Computed values

Within r²SCAN with HSE06 band edges + a polaron self-interaction correction, Rh on Si's site in 3C-SiC (F-43m) (remark: such peaks were too low in GaN) is found to have an emission peak if radiative (hole capture at charge 0) of 1.25 eV.

Within r²SCAN with HSE06 band edges, Cl at an interstitial site (Clᵢ) in alpha-aluminium fluoride (R3̄c) (remark: a lower state may be missing; the guest may have taken a host atom's site; such peaks were too low in GaN) is found to have an emission peak if radiative (hole capture at charge -1) of 2.26 eV.

Within r²SCAN with HSE06 band edges, Mn at an interstitial site (Mnᵢ) in anatase titanium dioxide (I4₁/amd) (remark: a lower state may be missing; such peaks were too low in GaN) is found to have an emission peak if radiative (electron capture at charge +4) of 0.84 eV.

Au at an interstitial site (Auᵢ) in wurtzite aluminum nitride was studied in r²SCAN with HSE06 band edges (remark: a lower state may be missing; a charge may not be stable; such peaks were too low in GaN), where its emission peak if radiative (hole capture at charge 0) equals 3.05 eV.

Within r²SCAN with HSE06 band edges, W substituting for Si (WSi) in sinoite (disilicon dinitride oxide) (remark: such peaks were too low in GaN) is found to have an emission peak if radiative (electron capture at charge +1) of 2.60 eV.

Within r²SCAN+rVV10 with HSE06 band edges, W at an interstitial site (Wᵢ) in rhombohedral molybdenum disulphide (remark: a lower state may be missing; such peaks were too low in GaN) is found to have an emission peak if radiative (electron capture at charge +2) of 0.80 eV.

B on N's site in InAl7N8 (Cm) (an ordered alloy, on the 2a site with 4 Al neighbours at a mean 1.94 Å) was studied in r²SCAN with HSE06 band edges (remark: such peaks were too low in GaN), where its emission peak if radiative (electron capture at charge +1) equals 1.93 eV.

Within r²SCAN with HSE06 band edges, Au substituting for Zn (AuZn) in ordered inverse spinel zinc orthostannate (P4₁22) (4c Wyckoff site, 4 O neighbors, mean distance 1.99 Å) (remark: such peaks were too low in GaN; this method missed its lab check on levels) is found to have an emission peak if radiative (electron capture at charge +1) of 1.33 eV.

Within r²SCAN with HSE06 band edges, interstitial Ru in cubic SrTiO3 (Pm-3m) (remark: a lower state may be missing; such peaks were too low in GaN) is found to have an emission peak if radiative (hole capture at charge +1) of 1.17 eV.

Within r²SCAN+rVV10 with HSE06 band edges, N at an interstitial site (Nᵢ) in 2H-tungsten diselenide (P6₃/mmc) (remark: a lower state may be missing; such peaks were too low in GaN) is found to have an emission peak if radiative (electron capture at charge 0) of 0.74 eV.

Mg substituting for W (MgW) in 2H-tungsten disulfide (P6₃/mmc) was studied in r²SCAN+rVV10 with HSE06 band edges (remark: such peaks were too low in GaN), where its emission peak if radiative (hole capture at charge -2) equals 0.91 eV.

Within r²SCAN with HSE06 band edges, N at an interstitial site (Nᵢ) in zirconium dioxide (ZrO₂) (Pca2₁) (remark: a lower state may be missing; such peaks were too low in GaN) is found to have an emission peak if radiative (electron capture at charge 0) of 1.70 eV.

Within r²SCAN with HSE06 band edges, Pt substituting for Y (PtY) in cubic yttria (Wyckoff 24d, CN = 6 (O), d_avg = 2.28 Å) (remark: a charge may not be stable; such peaks were too low in GaN) is found to have an emission peak if radiative (electron capture at charge 0) of 1.66 eV.

Within r²SCAN with HSE06 band edges, interstitial W in HfZrO4 (Cmmm) (remark: a lower state may be missing; an unsure finite-size correction; such peaks were too low in GaN) is found to have an emission peak if radiative (hole capture at charge +3) of 1.79 eV.

Within r²SCAN with HSE06 band edges, As on Al's site in YAl3N4 (Cm) (an ordered alloy, on the 2a site with 4 N neighbours at a mean 1.96 Å) (remark: such peaks were too low in GaN) is found to have an emission peak if radiative (electron capture at charge +1) of 1.17 eV.

Cr substituting for Hf (CrHf) in monoclinic hafnia was studied in r²SCAN with HSE06 band edges (remark: such peaks were too low in GaN; this method missed its lab check on levels), where its emission peak if radiative (electron capture at charge 0) equals 2.82 eV.

Er substituting for Ta (ErTa) in B-tantala was studied in r²SCAN with HSE06 band edges + a polaron self-interaction correction (remark: a charge may not be stable; such peaks were too low in GaN), where its emission peak if radiative (electron capture at charge -1) equals 2.24 eV.

Within r²SCAN with HSE06 band edges, Mo substituting for Mg (MoMg) in normal spinel magnesium aluminate (remark: such peaks were too low in GaN) is found to have an emission peak if radiative (hole capture at charge +1) of 2.81 eV.

Within r²SCAN+rVV10 with HSE06 band edges, Sn substituting for As (SnAs) in alpha-arsenic tritelluride (C2/m) (4i Wyckoff site, 6 Te neighbours, mean distance 2.87 Å) (remark: a charge may not be stable; such peaks were too low in GaN; this method missed its lab check on levels) is found to have an emission peak if radiative (hole capture at charge -1) of 0.40 eV.

Within r²SCAN with HSE06 band edges, Cr on Si's site in α-Si3N4 (P31c) (on the 6c site with 4 N neighbours at a mean 1.74 Å) (remark: such peaks were too low in GaN; this method missed its lab check on levels) is found to have an emission peak if radiative (hole capture at charge -1) of 2.57 eV.

Within r²SCAN with HSE06 band edges, As substituting for Nb (AsNb) in ferroelectric lithium niobate (R3c) (remark: such peaks were too low in GaN) is found to have an emission peak if radiative (hole capture at charge -2) of 2.39 eV.

Within r²SCAN with HSE06 band edges + a polaron self-interaction correction, Be substituting for In (BeIn) in indium gallium zinc oxide (ZnInGaO₄) (R3m) (remark: a charge may not be stable; such peaks were too low in GaN; this method missed its lab check on levels) is found to have an emission peak if radiative (electron capture at charge 0) of 1.16 eV.

Ta substituting for Cd (TaCd) in wurtzite cadmium selenide (P6₃mc) was studied in r²SCAN+rVV10 with HSE06 band edges (remark: an unsure finite-size correction; such peaks were too low in GaN), where its emission peak if radiative (electron capture at charge +3) equals 0.67 eV.

Within r²SCAN+rVV10 with HSE06 band edges, B substituting for Te (BTe) in zinc telluride (ZnTe) (F4̄3m) (remark: such peaks were too low in GaN) is found to have an emission peak if radiative (electron capture at charge -1) of 1.17 eV.

Within r²SCAN with HSE06 band edges + a polaron self-interaction correction, Al substituting for Si (AlSi) in zircon (ZrSiO₄) (remark: such peaks were too low in GaN; this method missed its lab check on levels) is found to have an emission peak if radiative (electron capture at charge 0) of 4.29 eV.

Within r²SCAN+rVV10 with HSE06 band edges, P substituting for Se (PSe) in monoclinic arsenic selenide (P2₁/c) (site 4e (2 × As, mean bond length 2.41 Å)) (remark: a charge may not be stable; such peaks were too low in GaN; this method missed its lab check on levels) is found to have an emission peak if radiative (electron capture at charge 0) of 0.84 eV.

Ge substituting for C (GeC) in silicon carbodiimide nitride (Si₂CN₄) (Aea2) was studied in r²SCAN with HSE06 band edges (remark: such peaks were too low in GaN), where its emission peak if radiative (electron capture at charge 0) equals 1.35 eV.

Within r²SCAN with HSE06 band edges, F at an interstitial site (Fᵢ) in argutite (germania) (remark: a lower state may be missing; such peaks were too low in GaN) is found to have an emission peak if radiative (hole capture at charge -1) of 0.73 eV.

Within r²SCAN with HSE06 band edges, I substituting for As (IAs) in zinc-blende aluminum arsenide (F4̄3m) (remark: a charge may not be stable; such peaks were too low in GaN) is found to have an emission peak if radiative (hole capture at charge +1) of 1.07 eV.

Ga substituting for Ti (GaTi) in tetragonal perovskite BTO was studied in r²SCAN with HSE06 band edges + a polaron self-interaction correction (remark: the perfect host is probably unstable at 0 K; a charge may not be stable; such peaks were too low in GaN; this method missed its lab check on levels), where its emission peak if radiative (electron capture at charge 0) equals 2.06 eV.

Ba substituting for Sc (BaSc) in ScAl₇N₈ (Cm) (ordered phase of the alloy) was studied in r²SCAN with HSE06 band edges + a polaron self-interaction correction (remark: such peaks were too low in GaN; this method missed its lab check on levels), where its emission peak if radiative (electron capture at charge 0) equals 2.45 eV.

Within r²SCAN with HSE06 band edges, C substituting for B (CB) in zinc-blende boron arsenide (remark: such peaks were too low in GaN; this method missed its lab check on levels) is found to have an emission peak if radiative (hole capture at charge 0) of 1.40 eV.